Calculated properties

| compound | symmetry | system | theory | remark | result | measured |
|---|---|---|---|---|---|---|
| Ti2NbRu3 | P4/mmm | - | r²SCAN+SOC | doubtful: it includes the strain energy of another functional's geometry | ΔEf -0.7 eV atom⁻¹ | - |
| ramsdellite-type titanium dioxide | - | - | DD-PBE0 | - | calculated largest gap near EF 4.179 eV; calculated energy gap between occupied and unoccupied states 4.179 eV | TiO2 (phase not stated): band gap 3.03 eV (0 K, direct) |
| La2C2N4ClF | Pm | - | r2SCAN | - | ΔEf -1.7 eV atom⁻¹ | - |
| Rh2NiAl3 | P4/mmm | (101) surface, 11.2 Å film | HISS | - | density of states within about 0.2 eV of the Fermi energy 0.290 states/eV per atom | - |
| Ta2NbO6 | P42/mnm | - | PBEsol+DMFT | - | largest persistent d-electron local moment in the paramagnet 0.386 Bohr magnetons; maximum short-time (τ = 0) d-shell moment 1.452 Bohr magnetons | - |
| SrMg2Rh2 | I4/mmm | Li substituting for Mg, 1 in 10 | r²SCAN+rVV10 | - | substitutional energy 1.0 eV | - |
| YbZnPb | P63mc | - | r2SCAN | - | unit cell dimension a 4.710 Å; c 7.517 Å; density ρ 10.25 g/cm3; ⟨dNN⟩ 2.889 Å; closest atom–atom distance 2.806 Å | - |
| MgCd5ZnTe7 | R3m | Cl_Te (site 5 of 7), 1 out of 21 | HSE06 | doubtful | calculated largest gap near EF 0.968 eV | - |
| NaSnF2Cl | P21/m | (010) surface, 9.9 Å film | PBEsol | - | IP 5.7 eV | - |
| Ba4In4As3P | Pm | - | r2SCAN | - | density of states within about 0.4 eV of the Fermi energy 0.178 states/eV per atom; excess enthalpy over a mechanical mixture of Pnma BaInP and Pnma BaInAs 1.205 meV/atom | - |
| Bi4Si3O12 | I-43d | Au substituting for Bi, 1 in 8 | LDA | doubtful: it includes the strain energy of another functional's geometry | substitutional energy 5.1 eV | - |
| Y5InSe4 | I4/m | - | r²SCAN+D3(BJ)-ATM | - | ΔEf -1.8 eV atom⁻¹ | - |
| HfRhCuAl | F-43m | Nb substituting for Hf, 1 in 8 | r2SCAN | - | unit cell dimension a 6.216 Å; average distance from the dopant site to its 8 nearest neighbors 2.653 Å; change in average atomic volume -0.487 % | - |
| titanium disulfide | I4/m | neutral V_S (site 1 of 2), supercell of 36 atoms, under titanium-rich conditions | PBEsol | - | E_form -0.3 eV | - |
| Y2Ni4AuAs3 | P-4m2 | neutral V_Y, 30-atom supercell | BEEF-vdW | - | density of states within about 0.4 eV of the Fermi energy 0.625 states/eV per atom | - |
| CuAlBr4 | C2 | - | HSE06 | - | strong-absorption edge at α = 10 × 10⁴ cm⁻¹ 5.295 eV; power reflection coefficient at 589 nm 9.910 %; index of refraction n for 589 nm light 1.919; k at 589 nm 0.000; index of refraction n for 193 nm light 2.245; k at 193 nm 0.422 | - |